the reaction AlH(CH3)2I* + Cu* → Al(CH3)2I* + CuH* on Al/Cu-terminated η2-CuAl(001) (axes b < c < a) by rev-vdW-DF2 (remark: this method missed its lab check; the saddle is only one stage's, and another may be higher; the barrier may be too low, as DFT didn't follow the whole path; DFT didn't follow the whole path) → transition-state energy relative to the separately adsorbed reactants 0.20 eV